Simulation summary

a free-standing (001) film of 6 cation layers cut from tetragonal (P42/nmc) ZrO2 (indexed on a 3.6 × 3.6 × 5.2 Å cell, with 4 H2O taken up on each face per 26 Å² cell) was studied in one-shot HSE06 on r2SCAN+rVV10 orbitals and geometries (remark: this method missed its lab check; it may have no barrier to the lower form; some molecules are loosely bound and turn easily; sensitive to the arrangement of H; only metastable; the k-mesh can miss a band edge), where its average bulk-referenced IP of the two surfaces equals 8.25 eV.

Within one-shot HSE06 on r2SCAN+rVV10 orbitals and geometries, a free-standing (001) film of 6 cation layers cut from θ (C2/m) Al2O3 (indexed on a 11.8 × 2.9 × 5.6 Å cell, 2×1 cell, with 1 × (O replaced by 2 F) on each face per 34 Å² cell) (remark: this method missed its lab check; the k-mesh can miss a band edge) is found to have an average bulk-referenced IP of the two surfaces of 9.43 eV.

Within r2SCAN+rVV10, a freestanding (101)-oriented tetragonal Hf0.5Zr0.5O2 (P42/nmc) thin film with a thickness of 2 cation layers (indexed using lattice parameters 3.6, 3.6 and 5.2 Å, alternating planes of hafnium and zirconium, uptake of 4 H2O per 45 Å² cell on each face) (remark: not checked against measurements; sensitive to the arrangement of H; the k-mesh can miss a band edge) is found to have an ionization energy averaged over both surfaces of 6.02 eV, an E_vac − E_CBM averaged over both faces of 1.04 eV and a calculated E_g (counting any surface states) of 4.97 eV.

an isolated slab with 8 metal-atom layers built from bulk ferroelectric Pca21 HfO2 in the (101) orientation (polar axis along c, under -1.5% biaxial strain, 1 OH⁻ adsorbed on the positive surface and 1 H⁺ on the negative surface per 35 Å² cell) was studied in HSE06 on r2SCAN+rVV10 geometries (remark: this method missed its lab check; sensitive to the arrangement of H; the k-mesh can miss a band edge), where its ionization energy from the bulk VBM at the positive polar surface equals 7.11 eV and its IP (bulk VBM, P⁻ surface) equals 6.91 eV.

Within one-shot HSE06 on r2SCAN+rVV10 orbitals and geometries, a free-standing (-111) slab of monoclinic (P21/c) HfO2 with 6 cation layers (clean surfaces, 1 Ba substituting for Hf and 1 O vacancy per 44 Å² cell, dopants in the subsurface (second) cation layer) (remark: not checked against measurements; the k-mesh can miss a band edge) is found to have a depth of the valence band maximum below the vacuum level of the face near the dopants of 6.97 eV, an ionization energy (IE) on the side opposite the dopants of 7.59 eV, an electron affinity (E_vac − E_C), near-dopant face of 1.93 eV, an electron affinity of the far surface of 2.56 eV and a calculated E_g (counting any surface states) of 5.03 eV.

Within r2SCAN+rVV10, free-standing TiO2 in the rutile structure (P42/mnm, (110) slab, thickness = 4 cation layers) (2×1 supercell, 4 HF adsorbed on each surface per 38 Å² cell) (remark: not checked against measurements; some molecules are loosely bound and turn easily; sensitive to the arrangement of H; the k-mesh can miss a band edge) is found to have an ionization energy averaged over both surfaces of 8.39 eV, an E_vac − E_CBM averaged over both faces of 6.05 eV and a calculated E_g (counting any surface states) of 2.34 eV.

Within r2SCAN+rVV10, free-standing SnO2 in the rutile structure (P42/mnm, (001) slab, thickness = 3 cation layers) (zero adsorbate coverage) (remark: the same calculation in HSE06 missed its lab check; the k-mesh can miss a band edge) is found to have an average bulk-referenced IP of the two surfaces of 6.91 eV.

a free-standing (0001) film of 4 cation layers cut from wurtzite (P63mc) ZnO (bare, faces named by its polarization as cut) was studied in one-shot HSE06 on r2SCAN+rVV10 orbitals and geometries (remark: not checked against measurements; the film left that phase as it relaxed, and what it became depends on the search; the k-mesh can miss a band edge), where its ionisation potential at the positive polar surface equals 6.44 eV, its ionization energy of the negative polar surface equals 6.45 eV, its E_ea (positively polarised face) equals 3.34 eV, its electron affinity χ of the negatively poled surface equals 3.34 eV and its calculated E_g (counting any surface states) equals 3.11 eV.